First-principles data

wurtzite GaN (P63mc), Li on Ga's site next to Si on Ga's site, charge +1, spin 1, about C1 symmetry, nucleus: Si with 4 N at 1.73 to 1.80 Å, part of the defect, 3.87 Å from the atom with the most spin by hybrid DFT (HSE06) (remark: the isotropic part lacks core polarization) => isotropic hyperfine interaction with the ²⁹Si nucleus 1.03 MHz, axial component b of the ²⁹Si hyperfine tensor (A∥ = a + 2b) -0.18 MHz
O vacancy with Mg in place of Hf beside it near the interface of monoclinic HfO2(001) on amorphous SiO2, within monoclinic HfO2, 0.2 Å away from interface no. 1 by HISS (remark: one site in one model; shallow levels aren't counted; the defect moves or rebonds away from this site; a nearby site is lower; a lower state of another sort isn't counted) => stable charge state with the Fermi level at the VBM of monoclinic HfO2 2 e, stable charge state for a Fermi level at the conduction band bottom of monoclinic HfO2 -2 e
N2 adsorbed on fluorinated rutile TiO2(110), with 5.2 terminal F and 5.2 bridging F per nm², coverage 0.87 per nm², intact by r2SCAN+rVV10 (remark: the surface is metastable, as it has a lower form) => q_ads (Bader, net) 0.01 e, vacuum level shift ΔE_vac due to adsorption -0.02 eV
GaInZnO4 (R3m, rhombohedral), substitutional B impurity at the Zn site, ordered model, q = +1, n_def = 1×10²⁰ cm⁻³, without phonon-carrier scattering by PBEsol (partly with r2SCAN force constants) + T-matrix and Boltzmann transport (remark: the same calculation in r2SCAN missed its lab check on dopants that give free carriers; the defect's scattering is probably a little low; the real, disordered material conducts heat much less well) => mean inverse phonon lifetime at 1 THz from defect-induced force-constant changes alone 0.58 ns⁻¹, mean inverse phonon lifetime at 1.5 THz from defect-induced force-constant changes alone 5.1 ns⁻¹
the reaction Ru(PhEt)(chd)* → Ru(PhEt)* + chd* on Ru(10-15) precovered with 5.9 O per nm², 1.69 nm² cell, PhEt: ethylbenzene, chd: 1,3-cyclohexadiene by r2SCAN+rVV10//rev-vdW-DF2 (remark: the same calculation in rev-vdW-DF2 missed its lab check on clean surfaces' barriers; the barrier may be far too high, as the path may not begin at the reactant's lowest pose; the layer rearranges into a higher form than its reference, and a lower one may exist; the search may have missed a lower arrangement of the layer; only an estimate, as no saddle converged) => apparent activation energy relative to the gas-phase reactant -2.75 eV, change in apparent activation energy relative to the clean surface, both measured from the gas phase 2.95 eV
magnesia (MgO), Mg-site Gd (Gd(Mg)), in the q = +1 charge state by PBEsol (partly with r2SCAN force constants) + T-matrix (remark: not checked against measurements; the defect's scattering is probably a little low; a charged defect's resonance can depend on the cell's size) => lowest phonon resonance frequency (sharp or broad resonance) in the scattering phase shifts 3.9 THz
molybdenum (Mo) (#229), ordered alloy with Ga substituting for 1 of 16 Mo atoms, charge-neutral Mo15Ga cell with Pm-3m symmetry, uniaxial tensile loading along [100], all other stress components relaxed to zero by DFT (r2SCAN) => stored elastic energy at 1% elongation 1.7 meV/atom, stored elastic energy at 2.5% elongation 10.0 meV/atom, stored elastic energy at 5% elongation 37.7 meV/atom, stored elastic energy at 7.5% elongation 79.3 meV/atom, stored elastic energy at 10% elongation 131.1 meV/atom, stored elastic energy at 12.5% elongation 188.5 meV/atom
Nb self-diffusion along the Σ5 (310)[001] symmetric tilt grain boundary in bcc Nb by RPBE (remark: the same calculation in r2SCAN missed its lab check; may depend on the cell's width) => Nb SIA migration energy along [1-30] 1.08 eV
bare (110)-oriented tantalum surface, ordered monolayer of the carboxylic acid C13H23F3O2 (R-COOH → RCOO* + ½ H2, R = 12,12,12-trifluorododecyl), Γ = 4.35 molecules nm⁻², 1/cell by r2SCAN+rVV10 on rev-vdW-DF2 geometries (remark: this kind of calculation missed its lab check; such changes were mostly too negative; a carboxylate has bent over, and binds through its carbon too) => overlayer-induced change in work function ΔW -0.51 eV
zinc-blende GaAs (F-43m), vanadium (V, which isn't a vacancy) on Ga's site, in its lowest form at each charge by DFT (r2SCAN) => relaxation volume of the defect with charge 0 1.8 Å³, slope of the defect formation energy versus biaxial strain in the (001) plane (tensile positive) for charge state 0 -10 meV/%, slope of defect formation energy vs. axial tensile strain, uniaxial stress in the [110] direction, q = 0 -5 meV/%
gaseous V2F10 in the saturated vapor over solid VF5, chain structure, space group Pnma, 8 formula units per primitive cell by PBE0-D4//rev-vdW-DF2 (remark: the same calculation in rev-vdW-DF2 missed its lab check on differences between like compounds; melting and decomposition are ignored) => molar fraction at a saturation vapour pressure of 1 Torr 3.4e-08
hafnium zirconate (HfZrO4) (#7), vacancy–Si defect pair (V(O)–Si(Hf)), polar orthorhombic phase, Hf and Zr in alternate (001) planes, charge -1, spin 1/2, on the O site with 2 Hf and 1 Zr at a mean 2.11 Å, about C1 symmetry, nucleus: Hf with 6 O at 2.01 to 2.28 Å, 3.29 Å from the atom with the most spin by r2SCAN on HSE06 geometries (remark: the isotropic part lacks core polarization) => A_iso(¹⁷⁷Hf) 21.7 MHz, dipolar ¹⁷⁷Hf hyperfine coupling constant T (A∥ = a_iso + 2T) 2.60 MHz
As vacancy near the interface of pseudomorphic In0.5Ga0.5P on GaAs(001), 2.1-Å depth into GaAs relative to interface 1, bonded to 4 Ga atoms by hybrid DFT (HSE06) (remark: one site in one model; shallow levels aren't counted; the defect moves or rebonds away from this site) => preferred charge state in the p-type limit (Fermi level at the GaAs VBM) 1 e, stable charge state at the CBM of GaAs -3 e
transition state of the gas-phase abstraction MoH2(EtCp)2 + H → MoH2(cyclo[C(CHCH3)CHCHCHCH])(EtCp) + H2, on the doublet potential energy surface by ωB97X-D3(BJ) => magnitude of the imaginary vibrational frequency 1400 cm^-1, sum of Hirshfeld charges on the atoms of the first reactant 0.02 e, net spin population on the first reactant fragment 0.57
C-type yttrium(III) oxide, Y-site Zr (Zr(Y)), yttrium site having 6 oxygen neighbours, mean distance 2.28 Å, excess of spin-up over spin-down worth 1 μB at charge 0 and 0 μB at charge -1, charge -1 relaxed to a metastable form by DFT (r2SCAN) (remark: the host also self-traps holes; such values missed their lab check) => emission FWHM at 0 K for hole capture in charge state -1 0.49 eV
polar orthorhombic (Pca21) HfO2 with Sr on 3.12% of the cation sites and Ta on 6.25% of the cation sites, stress-free, one quasi-random Hf29Ta2SrO64 cell by hybrid DFT (HSE06) (remark: not checked against measurements) => Hill average of the bulk modulus, K_H 210 GPa, isotropic aggregate shear modulus, (G_V + G_R)/2 113 GPa